Computed values

Within ωB97M-V//ωB97X-D3(BJ), gaseous MoF2Cl3 (name: trichlorodifluoromolybdenum) (remark: not checked against measurements; unsure, as CCSD(T) disagrees) is found to have a vertical IE of 10.07 eV.
Within PBE0-D3(BJ)//ωB97X-D3(BJ), gaseous BiOCl (name: chlorooxobismuth) (remark: not checked against measurements) is found to have a vertical IE of 9.85 eV, an ionization energy (adiabatic) of 9.44 eV, a vertical electron affinity (VEA) of 1.84 eV, an adiabatic electron affinity (EA_a) of 2.11 eV and a VDE of the anion of 2.22 eV.
gaseous GaH2(OH) (name: dihydrido(hydroxo)gallium) was studied in r2SCAN-D4//ωB97X-D3(BJ) (remark: not checked against measurements), where its vertical IE equals 10.81 eV, its ionization energy (adiabatic) equals 10.33 eV, its adiabatic electron affinity (EA_a) equals 0.27 eV and its VDE of the anion equals 1.06 eV.
gaseous SiOCl2 (name: dichlorooxosilicon) was studied in CCSD(T)//ωB97X-D3(BJ), where its vertical IE equals 11.35 eV and its ionization energy (adiabatic) equals 10.75 eV.
Within PBE0-D3(BJ)//ωB97X-D3(BJ), gaseous [MgF2]2 (name: magnesium difluoride dimer) is found to have a vertical IE of 12.15 eV.
Within ωB97M-V//ωB97X-D3(BJ), gaseous S3 (name: trisulfur) is found to have a vertical IE of 9.67 eV and an adiabatic electron affinity (EA_a) of 2.51 eV.
gaseous BMe (name: methylboron) was studied in B2GP-PLYP-D3(BJ)//ωB97X-D3(BJ), where its vertical IE equals 8.67 eV and its ionization energy (adiabatic) equals 8.61 eV.
gaseous ReO3(OMe) (name: methoxotrioxorhenium) was studied in B2GP-PLYP-D3(BJ)//ωB97X-D3(BJ) (remark: not checked against measurements; spin-contaminated), where its vertical IE equals 12.09 eV.
gaseous Ge(dmamp) (name: (1-dimethylamino-2-methyl-2-propoxo)germanium) was studied in PBE0-D3(BJ)//ωB97X-D3(BJ) (remark: not checked against measurements), where its vertical IE equals 5.42 eV, its ionization energy (adiabatic) equals 5.19 eV, its adiabatic electron affinity including structural rearrangement of the anion equals 0.18 eV and its vertical detachment energy of the rearranged negative ion equals 0.95 eV.
Within CCSD(T)//ωB97X-D3(BJ), gaseous AlCl(NH3) (name: amminechloroaluminium) (remark: not checked against measurements) is found to have a vertical IE of 7.75 eV and an ionization energy (adiabatic) of 7.27 eV.
gaseous GeH3(tBu) (name: (tert-butyl)germane) was studied in PBE0-D3(BJ)//ωB97X-D3(BJ) (remark: not checked against measurements), where its vertical IE equals 9.53 eV and its ionization energy (adiabatic) equals 8.54 eV.
Within ωB97M-V//ωB97X-D3(BJ), gaseous Zr(SH)2 (name: bis(sulfanyl)zirconium) (remark: not checked against measurements; a ground state's spin is unsure) is found to have a vertical IE of 6.97 eV, an ionization energy (adiabatic) of 6.79 eV, a vertical electron affinity (VEA) of 1.31 eV and an adiabatic electron affinity (EA_a) of 1.51 eV.
Within PBE0-D3(BJ)//ωB97X-D3(BJ), gaseous Nb(SH)5 (name: pentakis(sulfanyl)niobium) (remark: not checked against measurements) is found to have a vertical IE of 8.85 eV, an AIE (cation rearranges) of 8.21 eV, a vertical electron affinity (VEA) of 2.18 eV, an adiabatic electron affinity (EA_a) of 2.94 eV and a VDE of the anion of 3.34 eV.
gaseous GaMe(hfac) (name: (hexafluoroacetylacetonato)(methyl)gallium) was studied in B2GP-PLYP-D3(BJ)//ωB97X-D3(BJ) (remark: not checked against measurements), where its vertical IE equals 7.05 eV, its ionization energy (adiabatic) equals 6.63 eV and its vertical electron affinity (VEA) equals 0.79 eV.
gaseous CF3OH (name: trifluoromethanol) was studied in r2SCAN-D4//ωB97X-D3(BJ) (remark: this method's mean absolute error is over its lab check's limit), where its vertical IE equals 13.21 eV.
Within B2GP-PLYP-D3(BJ)//ωB97X-D3(BJ), gaseous B(CF3)Cl2 (name: dichloro(trifluoromethyl)borane) is found to have a vertical IE of 12.22 eV and an ionization energy (adiabatic) of 11.20 eV.
Within PBE0-D3(BJ)//ωB97X-D3(BJ), gaseous ZnEt(OEt) (name: ethoxo(ethyl)zinc) (remark: not checked against measurements) is found to have a vertical IE of 9.01 eV and an ionization energy (adiabatic) of 8.63 eV.
Within r2SCAN-D4//ωB97X-D3(BJ), gaseous TiCl3Br (name: bromotrichlorotitanium) is found to have a vertical IE of 10.74 eV.
Within B2GP-PLYP-D3(BJ)//ωB97X-D3(BJ), gaseous Ru(CO)2(PMe3) (name: dicarbonyl(trimethylphosphine)ruthenium) (remark: not checked against measurements) is found to have a vertical IE of 6.79 eV, an ionization energy (adiabatic) of 6.67 eV, a vertical electron affinity (VEA) of 0.89 eV, an adiabatic electron affinity (EA_a) of 1.22 eV and a VDE of the anion of 1.47 eV.
gaseous GaO2 (name: gallium dioxide) was studied in PBE0-D3(BJ)//ωB97X-D3(BJ) (remark: not checked against measurements), where its vertical IE equals 10.49 eV, its vertical electron affinity (VEA) equals 3.66 eV and its VDE of the anion equals 3.77 eV.
Within CCSD(T)//ωB97X-D3(BJ), gaseous CClBrI2 (name: bromochlorodiiodomethane) is found to have a vertical IE of 9.31 eV.
gaseous RuI4 (name: ruthenium tetraiodide) was studied in ωB97M-V//ωB97X-D3(BJ) (remark: not checked against measurements; unsure, as CCSD(T) disagrees), where its vertical IE equals 8.54 eV.
Within B2GP-PLYP-D3(BJ)//ωB97X-D3(BJ), gaseous ZnMeI (name: iodo(methyl)zinc) is found to have a vertical IE of 9.42 eV.
gaseous HfCl(OH)2 (name: chlorodihydroxohafnium) was studied in PBE0-D3(BJ)//ωB97X-D3(BJ) (remark: not checked against measurements), where its vertical IE equals 7.18 eV, its ionization energy (adiabatic) equals 6.88 eV, its vertical electron affinity (VEA) equals 0.53 eV, its adiabatic electron affinity (EA_a) equals 0.70 eV and its VDE of the anion equals 1.19 eV.